Compound  System  Method  Remark  Areal density of contacts from the film's Sc to the electrode's Ti [per nm²]  Shortest length of contacts from the film's Sc to the electrode's Ti [Å]  Mean length of contacts from the film's Sc to the electrode's Ti [Å]
wurtzite Al0.67Sc0.33N(0001) capacitor with Ti(0001) electrodes under short-circuit boundary conditions  8 cation planes thick, ordered alloy with zigzag chains of the rarer cation, hcp Ti strained to fit the film, single domain, at the interface that the polarization points toward  r2SCAN+rVV10  not checked against measurements; an electrode reconstructed; an interface reacted  25.3  2.94  3.23